wurtzite AlN, B(Al)–Si(Al) pair, charge 0, spin 1/2, about C1 symmetry, nucleus: Al with 4 N at 1.89 to 1.94 Å, 3.09 Å from the atom with the most spin | r2SCAN on HSE06 geometries | ²⁷Al quadrupolar coupling constant -2.46 MHz | Voronoi atomic spin population ρ 0.017 electrons
α-Al2O3, Os(Al) center, charge 0, spin 1/2, about C3 symmetry, nucleus: Al with 6 O at 1.85 to 1.97 Å, 2.81 Å from the atom with the most spin, mean of 3 alike | DD-PBE0 on HSE06 geometries | ²⁷Al quadrupolar coupling constant -1.81 MHz | Voronoi atomic spin population ρ 0.001 electrons